Calculated properties

Al4P3Sb (P1), S substituting for P (site 2 of 3), 1 in 12
functional: r2SCAN
lattice constant a: 3.996 Å
lattice constant b: 6.900 Å
lattice constant c: 6.893 Å
mean distance from the doped site to its 4 nearest neighbours: 2.437 Å
change in volume per atom: -0.581 %